Calculated properties

S1 Se1 Zr1 [No. 160]; TPSS; mean Fermi velocity ⟨vF⟩ 1.836 10⁵ m/s
Eu1 N2 Sn1 [No. 156]; PBEsol; mean Fermi velocity ⟨vF⟩ 0.878 10⁵ m/s; largest on-site spin moment 6.455 μ_B
elemental bismuth [No. 129]; optB88-vdW (remark: doubtful); mean Fermi velocity ⟨vF⟩ 12.81 10⁵ m/s
Ag1 Ti2 [No. 139], under 1.5 GPa pressure; SCAN; mean Fermi velocity ⟨vF⟩ 3.779 10⁵ m/s
delafossite PtCoO₂; LDA; mean Fermi velocity ⟨vF⟩ 5.212 10⁵ m/s
Nb1 Y1 [No. 221]; PBEsol; mean Fermi velocity ⟨vF⟩ 3.650 10⁵ m/s; ΔE relative to P6̄m2 101.4 meV per atom
CsCl-type TiRu; LDA (remark: doubtful); mean Fermi velocity ⟨vF⟩ 6.663 10⁵ m/s
zinc silicon diarsenide [No. 123]; LDA (remark: doubtful); mean Fermi velocity ⟨vF⟩ 9.625 10⁵ m/s
Br2 La1 Zr1 [No. 160], biaxially strained by +1% in the (0001) plane; LDA (VWN); mean Fermi velocity ⟨vF⟩ 1.004 10⁵ m/s
lanthanum aluminum germanide [No. 187], at the lattice parameters of LaGaGe; PBEsol+SOC; mean Fermi velocity ⟨vF⟩ 3.656 10⁵ m/s
Ag2 Hg1 [No. 187]; PBE (remark: doubtful); mean Fermi velocity ⟨vF⟩ 12.12 10⁵ m/s
vanadium mononitride [No. 194], under 9 GPa pressure; BLYP (remark: doubtful); mean Fermi velocity ⟨vF⟩ 2.207 10⁵ m/s
dhcp aluminium; LDA (remark: doubtful); mean Fermi velocity ⟨vF⟩ 12.62 10⁵ m/s
Cu1 Ni1 [No. 187]; PBE+SOC; mean Fermi velocity ⟨vF⟩ 3.530 10⁵ m/s
Mn2 S1 Se1 [No. 156]; PW91 (remark: not the ground state); mean Fermi velocity ⟨vF⟩ 1.532 10⁵ m/s; largest on-site spin moment 4.265 μ_B
CuIn [P4/mmm], started as Cmmm; WC (remark: doubtful); mean Fermi velocity ⟨vF⟩ 11.98 10⁵ m/s
CuBiTe2 [P3m1]; PW91 (remark: doubtful); mean Fermi velocity ⟨vF⟩ 3.634 10⁵ m/s
copper dialuminide [No. 139]; PBEsol (remark: doubtful); mean Fermi velocity ⟨vF⟩ 10.31 10⁵ m/s
δ-niobium mononitride; revPBE (remark: doubtful); mean Fermi velocity ⟨vF⟩ 8.385 10⁵ m/s
MnFeCo2 [P2/m], +2% uniaxial strain along [100]; PBE; mean Fermi velocity ⟨vF⟩ 2.733 10⁵ m/s; spin polarisation near the Fermi level -7.71 %; largest on-site spin moment 2.696 μ_B; strain energy Es 3.411 meV per atom; uniaxial normal stress (compression negative) 4.658 GPa
Nb1 Si2 Ta1 [No. 65]; PBE; mean Fermi velocity ⟨vF⟩ 7.363 10⁵ m/s
L12 Cu3Ag [Pm-3m], +2% biaxial strain in the (001) plane; PBEsol; mean Fermi velocity ⟨vF⟩ 8.559 10⁵ m/s; strain energy Es 3.831 meV per atom; avg. in-plane stress (+ = tension) 2.377 GPa
Ag1 In3 [No. 71]; PBEsol (remark: doubtful); mean Fermi velocity ⟨vF⟩ 10.91 10⁵ m/s
Cd1 Cu1 O2 [No. 123]; r²SCAN+rVV10; mean Fermi velocity ⟨vF⟩ 6.374 10⁵ m/s